First-principles data

Calculations on a neutral vacant O site (VO) in LaLuO₂ (R-3m) (O-rich) with DFT (r2SCAN) yield a formation energy of 6.70 eV.

With DD-RSH-CAM with spin-orbit coupling, we obtain for Zn5Se4S (R3m) a calculated excess of the least direct gap over the band gap by DD-RSH-CAM of 0.00 eV.

With DFT (r2SCAN), we obtain for NaLi₆Au₅(010) (Immm) a surface energy of 0.55 J/m².

Calculations on NdNiO₂ (P4/mmm) with DFT (r2SCAN) yield a formation energy of -2.38 eV per atom.

With DFT (r2SCAN), we obtain for Ag₈Mg₃Ga₄RhF₂₈ (P1) (remark: the magnetic order is undecided) a magnetic moment of 0.02 μB per atom.

With DFT (r2SCAN), we obtain for YHgIn(11-21) (P-62m) a surface energy of 0.85 J/m².

Calculations on BaAl₂Te₄ (P4/nbm) with r2SCAN with spin-orbit coupling yield a share of Rashba's pattern in the conduction edge's spins in r2SCAN of 0.00 % and a valley splitting of the valence edge in r2SCAN of 0.000 meV.

With r2SCAN+U+rVV10, we obtain for a (11-1)-oriented surface of Cu₂VO₃(PO₄) (Cm) (remark: may be polar) a surface energy of 0.81 J/m².

Calculations on n = 2 Ruddlesden–Popper Sr₃Ti₂O₇ with DFT (r2SCAN) yield a magnetic moment of 0.00 μB per atom.

With DFT (r2SCAN), we obtain for a neutral vacant N site (VN) in ScHf₂N₃ (P-3m1) (N-rich) a formation energy of 3.66 eV.

With r2SCAN+U, we obtain for Fe₈VO₄(PO₄)₇(101) (P1) (remark: perhaps lowered by a distortion) a surface energy of 0.65 J/m².

With r2SCAN+rVV10, we obtain for Ag₂MgGeTe₄(121) (I-4) a surface energy of 0.45 J/m².